Simulation summary

At the PBEsol level, cesium silver rhodium fluoride (Cs₂AgRhF₆) (space group Fm-3m) shows an electron effective mass of 0.89 m₀.
At the r2SCAN level, KGaO₂ (potassium metagallate) (space group P-3m1) shows an electron effective mass of 0.34 m₀.
According to HSE06, MgZrIrTl (space group F-43m) has an electron effective mass of 0.89 m₀.
According to LDA, Mg₃O₂S₂Zn (space group C2) has an electron effective mass of 0.23 m₀.
At the TASK level, NaBaHgAs (space group F-43m) shows an electron effective mass of 0.23 m₀.
At the PBEsol level, cesium magnesium arsenide (CsMg₄As₃) (space group P4/mmm) shows an electron effective mass of 0.34 m₀.
At the PBEsol level, indium gallium aluminum nitride (InGa₂Al₂N₅) (space group R3m) shows an electron effective mass of 0.18 m₀.
At the r2SCAN level, CdHgZn2Se4 (space group Amm2) shows an electron effective mass of 0.07 m₀.
According to r2SCAN, InAl2As2Sb (space group Pm) has an electron effective mass of 0.12 m₀.
According to PBEsol, NbO₈ScSi₂ (space group I-4m2) has an electron effective mass of 1.87 m₀.
At the LDA level, Au₄Rb₄SSe₂Te (space group Imm2) shows an electron effective mass of 0.36 m₀.
At the LDA level, lithium thallium gallium telluride (Li₂TlGaTe₄) (space group I-4) (remark: doubtful) shows an electron effective mass of 0.41 m₀.